Simulation summary

formula & symmetry & method & remark & result \\
\hline
Ga$_{3}$RhSc$_{4}$ & P4/mmm, No. 123 & PET-OMAD-S (machine-learned potential) & - & elastic constant C44 66.69 GPa; Poisson's ratio (Hill average) 0.325 \\
AuLaAsH & P3m1, No. 156 & PET-OMat-S (machine-learned potential) & - & elastic constant C44 45.38 GPa; Poisson's ratio (Hill average) 0.286; longitudinal speed of sound in a polycrystal 3.748 km/s; transverse speed of sound in a polycrystal 2.053 km/s; elastic Debye temperature 255.5 K \\
CoFe$_{5}$Mn$_{2}$ & P-6m2, No. 187 & MEAM (force field) & - & elastic constant C44 38.17 GPa; Poisson's ratio (Hill average) 0.373; longitudinal speed of sound in a polycrystal 5.443 km/s; transverse speed of sound in a polycrystal 2.446 km/s; elastic Debye temperature 360.6 K \\
ordered Mg$_{0.8}$Zn$_{0.2}$Y & P4/mmm, No. 123 & SevenNet-0 (machine-learned potential) & - & elastic constant C44 19.29 GPa; Poisson's ratio (Hill average) 0.348 \\
Ni$_{2}$Ru$_{2}$Mo & Fmm2, No. 42 & MACE-MPA-0 (machine-learned potential) & - & elastic constant C44 152.6 GPa; Poisson's ratio (Hill average) 0.331; longitudinal speed of sound in a polycrystal 6.031 km/s; transverse speed of sound in a polycrystal 3.034 km/s; elastic Debye temperature 428.6 K \\
AuPd$_{2}$Ca$_{3}$ & P4/mmm, No. 123 & PET-MAD-S 1.6 (machine-learned potential) & - & elastic constant C44 24.34 GPa; Poisson's ratio (Hill average) 0.318; longitudinal speed of sound in a polycrystal 3.708 km/s; transverse speed of sound in a polycrystal 1.914 km/s; elastic Debye temperature 227.1 K \\
Pd$_{8}$Ti & I4/mmm, No. 139 & MEAM (force field) & - & elastic constant C44 73.50 GPa; Poisson's ratio (Hill average) 0.377; longitudinal speed of sound in a polycrystal 4.788 km/s; transverse speed of sound in a polycrystal 2.130 km/s; elastic Debye temperature 291.5 K \\
Ti$_{2}$GeO$_{6}$ & P4$_{2}$/mnm, No. 136 & rigid-ion Morse (force field) & - & elastic constant C44 143.8 GPa; Poisson's ratio (Hill average) 0.257; longitudinal speed of sound in a polycrystal 9.460 km/s; transverse speed of sound in a polycrystal 5.409 km/s; elastic Debye temperature 827.8 K \\
WNb$_{8}$ & I4/mmm, No. 139 & PET-OMAD-S (machine-learned potential) & - & elastic constant C44 22.90 GPa; Poisson's ratio (Hill average) 0.413; longitudinal speed of sound in a polycrystal 4.480 km/s; transverse speed of sound in a polycrystal 1.722 km/s; elastic Debye temperature 224.7 K \\
ordered ZnGeTe$_{0.75}$Se$_{0.25}$ & P3m1, No. 156 & MACE-MPA-0 (machine-learned potential) & - & elastic constant C44 21.23 GPa; highest zone-centre vibration of the computed cell 155.9 cm⁻¹; Poisson's ratio (Hill average) 0.293; longitudinal speed of sound in a polycrystal 3.052 km/s; transverse speed of sound in a polycrystal 1.651 km/s; elastic Debye temperature 192.8 K \\
NbTa$_{2}$TiC$_{4}$ & P4mm, No. 99 & PET-OMAD-S (machine-learned potential) & - & elastic constant C44 121.8 GPa; Poisson's ratio (Hill average) 0.263; longitudinal speed of sound in a polycrystal 6.872 km/s; transverse speed of sound in a polycrystal 3.899 km/s; elastic Debye temperature 585.2 K \\
MnPbZnMgO$_{6}$ & R3, No. 146 & DFT (PBEsol) & - & elastic constant C44 69.95 GPa; highest zone-centre vibration of the computed cell 613.9 cm⁻¹; largest spin moment on one atom 2.671 μB; magnetocrystalline anisotropy (positive for an easy axis) 0.001 meV/atom; magnetocrystalline anisotropy per volume (positive for an easy axis) 0.015 MJ/m³; orbital moment of the most magnetic element -0.027 μB \\
In$_{3}$Au$_{4}$Sb$_{3}$ & P3m1, No. 156 & MACE-MPA-0 (machine-learned potential) & - & elastic constant C44 9.37 GPa; Poisson's ratio (Hill average) 0.436; longitudinal speed of sound in a polycrystal 2.796 km/s; transverse speed of sound in a polycrystal 0.944 km/s; elastic Debye temperature 109.2 K \\
Bi$_{2}$IrSc$_{4}$ & I4/mcm, No. 140 & MACE-MPA-0 (machine-learned potential) & - & elastic constant C44 16.03 GPa; Poisson's ratio (Hill average) 0.281; longitudinal speed of sound in a polycrystal 3.182 km/s; transverse speed of sound in a polycrystal 1.758 km/s; elastic Debye temperature 200.2 K \\
MnFe2Ni2 & P4/mmm & MEAM (force field) & doubtful: it relaxed to a cell whose proportions differ from the given one's by over 8% & elastic constant C44 70.85 GPa; Poisson's ratio (Hill average) 0.342; longitudinal speed of sound in a polycrystal 5.537 km/s; transverse speed of sound in a polycrystal 2.717 km/s; elastic Debye temperature 400.6 K \\
TiIn$_{3}$Sc$_{3}$Se$_{8}$ & R-3m, No. 166 & PET-OMat-S (machine-learned potential) & - & elastic constant C44 20.77 GPa; Poisson's ratio (Hill average) 0.237 \\
CoNi4Cu & P4/mmm & EAM (force field) & - & elastic constant C44 115.4 GPa; Poisson's ratio (Hill average) 0.298; longitudinal speed of sound in a polycrystal 5.543 km/s; transverse speed of sound in a polycrystal 2.974 km/s; elastic Debye temperature 443.4 K \\
CuAuBa$_{2}$ & Fm-3m, No. 225 & DFT (PBEsol) & - & elastic constant C44 15.32 GPa; Poisson's ratio (Hill average) 0.307; longitudinal speed of sound in a polycrystal 2.708 km/s; transverse speed of sound in a polycrystal 1.430 km/s; elastic Debye temperature 153.9 K \\
Ni$_{2}$CoFe & P-3m1, No. 164 & MEAM (force field) & - & elastic constant C44 66.45 GPa; Poisson's ratio (Hill average) 0.321; longitudinal speed of sound in a polycrystal 6.000 km/s; transverse speed of sound in a polycrystal 3.079 km/s; elastic Debye temperature 458.3 K \\
Hf$_{4}$ScN$_{4}$ & I4/m, No. 87 & PET-OMat-S (machine-learned potential) & - & elastic constant C44 116.4 GPa; Poisson's ratio (Hill average) 0.239; longitudinal speed of sound in a polycrystal 5.619 km/s; transverse speed of sound in a polycrystal 3.291 km/s; elastic Debye temperature 462.0 K \\
Sc2RuNi & Fm-3m & DFT (PBEsol) & - & elastic constant C44 62.00 GPa; Poisson's ratio (Hill average) 0.312; longitudinal speed of sound in a polycrystal 5.743 km/s; transverse speed of sound in a polycrystal 3.002 km/s; elastic Debye temperature 400.9 K \\
ordered SnS$_{0.2}$Te$_{0.8}$ & R-3m, No. 166 & PET-MAD-S 1.6 (machine-learned potential) & - & elastic constant C44 34.70 GPa; Poisson's ratio (Hill average) 0.275; longitudinal speed of sound in a polycrystal 3.354 km/s; transverse speed of sound in a polycrystal 1.869 km/s; elastic Debye temperature 197.6 K \\
YMg$_{6}$Ca$_{2}$ & P6/mmm, No. 191 & DFT (PBEsol) & - & elastic constant C44 11.30 GPa; Poisson's ratio (Hill average) 0.266; longitudinal speed of sound in a polycrystal 5.051 km/s; transverse speed of sound in a polycrystal 2.850 km/s; elastic Debye temperature 314.1 K \\
Pd$_{2}$Pt$_{3}$Co$_{5}$ & P4/mmm, No. 123 & PET-OMat-S (machine-learned potential) & - & elastic constant C44 111.2 GPa; Poisson's ratio (Hill average) 0.250 \\
PdRb$_{2}$Br$_{4}$Cl$_{2}$ & I4/mmm, No. 139 & PET-OMAD-S (machine-learned potential) & - & elastic constant C44 8.29 GPa; Poisson's ratio (Hill average) 0.282; longitudinal speed of sound in a polycrystal 2.275 km/s; transverse speed of sound in a polycrystal 1.253 km/s; elastic Debye temperature 134.7 K \\
NaKPH & P3m1, No. 156 & r2SCAN meta-GGA & - & elastic constant C44 4.78 GPa; Poisson's ratio (Hill average) 0.284; longitudinal speed of sound in a polycrystal 4.355 km/s; transverse speed of sound in a polycrystal 2.392 km/s; elastic Debye temperature 279.5 K \\
PbSn2SSe2 & Fmmm & MACE-MPA-0 (machine-learned potential) & - & elastic constant C44 9.71 GPa; Poisson's ratio (Hill average) 0.319; longitudinal speed of sound in a polycrystal 3.416 km/s; transverse speed of sound in a polycrystal 1.763 km/s; elastic Debye temperature 194.4 K \\
Au$_{2}$LaCa$_{2}$ & P4/mbm, No. 127 & DFT (PBEsol) & - & elastic constant C44 24.81 GPa; Poisson's ratio (Hill average) 0.324; longitudinal speed of sound in a polycrystal 3.207 km/s; transverse speed of sound in a polycrystal 1.637 km/s; elastic Debye temperature 182.3 K \\
Be$_{2}$SrP$_{2}$ & I4/mmm, No. 139 & PET-MAD-S 1.6+D3(BJ) (machine-learned potential) & - & elastic constant C44 38.16 GPa; Poisson's ratio (Hill average) 0.227; longitudinal speed of sound in a polycrystal 6.476 km/s; transverse speed of sound in a polycrystal 3.850 km/s; elastic Debye temperature 497.6 K \\
ordered Cd$_{0.6}$Zn$_{0.4}$S$_{0.6}$Te$_{0.4}$ & I-4m2, No. 119 & PET-OMat-S+D3(BJ) (machine-learned potential) & - & elastic constant C44 22.25 GPa; Poisson's ratio (Hill average) 0.351; longitudinal speed of sound in a polycrystal 3.867 km/s; transverse speed of sound in a polycrystal 1.851 km/s; elastic Debye temperature 208.4 K \\
InFe$_{2}$Nb & Fm-3m, No. 225 & DFT (PBEsol) & - & elastic constant C44 109.7 GPa; Poisson's ratio (Hill average) 0.289; longitudinal speed of sound in a polycrystal 6.067 km/s; transverse speed of sound in a polycrystal 3.305 km/s; elastic Debye temperature 456.9 K \\
ZnLiRbSe$_{2}$ & I-4m2, No. 119 & DFT (PBEsol) & - & elastic constant C44 13.91 GPa; Poisson's ratio (Hill average) 0.241; longitudinal speed of sound in a polycrystal 3.448 km/s; transverse speed of sound in a polycrystal 2.013 km/s; elastic Debye temperature 231.6 K \\